Simulation summary

Within transition-state theory on r2SCAN+rVV10, the reaction Mo(CO)3(cht·H)* + H2 → MoH(CO)3* + cht·H2 on amorphous SiO2 with 4.1 OH per nm², carrying the product of O-H* + Mo(cht)(CO)3 → O-Mo(CO)3(cht·H)* (1.45 nm² cell, gas at 10 Pa) (remark: not checked against measurements; one patch of a glass that a learned potential made; the slab has a lower form) is found to have an Arrhenius activation energy at 250 °C, relative to the adsorbed state of 1.13 eV, a log10 of the attempt frequency for reaction from the adsorbed state in s⁻¹ at 250 °C of 10.5, a base-10 logarithm of the unimolecular rate constant from the adsorbed state in s⁻¹ at 250 °C of -0.4, a log10 of the back-reaction rate constant in s⁻¹ at 250 °C of 4.9, an Arrhenius-form activation energy for release of the gaseous product from the surface at 250 °C of 1.04 eV and a log10 of the prefactor of desorption of the gaseous product in s⁻¹ at 250 °C of 18.6.